Within r²SCAN+rVV10, NF3 adsorbed on Si(100)-(2×1), with one H on each dimer atom (coverage 0.85 per nm², intact) (remark: at best metastable, as a reacted form is lower in r2SCAN+rVV10) is found to have a shortest nonbonded distance from adsorbate F to surface Si of 3.44 Å and a largest change in F-N bond length on adsorption of 0.010 Å.

CF4 on hydroxylated α-cristobalite SiO2(101) with 4.9 Q3 silanols per nm² (coverage 0.61 per nm², intact) was studied in r²SCAN+rVV10, where its shortest nonbonded distance from adsorbate F to surface Si equals 3.30 Å and its largest change in C-F bond length on adsorption equals 0.001 Å.